Calculated properties

We ran the RPA on the bulk modulus (on r²SCAN's orbitals) on Zr2S3 (space group C2/m) and found that its B_RPA is 85 GPa.

We ran the RPA on the bulk modulus (on r²SCAN's orbitals) on monoclinic Mo2AsS2 (space group P21/m) and found that its B_RPA is 116.3 GPa.

When orthorhombic Nb3P2 (space group Pnma) is calculated with the RPA on the bulk modulus (on r²SCAN's orbitals), the B_RPA is 206 GPa.

When monoclinic Cu2Ga2Te3Se (space group C2) is calculated with the RPA on the bulk modulus (on r²SCAN's orbitals), the B_RPA is 58.8 GPa.

We ran the RPA on the bulk modulus (on r²SCAN's orbitals) on tetragonal CdZnSe2 (space group P-4m2) and found that its B_RPA is 61 GPa.

We ran the RPA on the bulk modulus (on r²SCAN's orbitals) on hexagonal Al3BC (space group P63/mmc) and found that its B_RPA is 145 GPa.

We ran the RPA on the bulk modulus (on r²SCAN's orbitals) on YPtCu (space group Pnma) and found that its B_RPA is 128 GPa.

We ran the RPA on the bulk modulus (on r²SCAN's orbitals) on tetragonal CuZn2GaTe4 (space group I-42m) and found that its B_RPA is 52.4 GPa.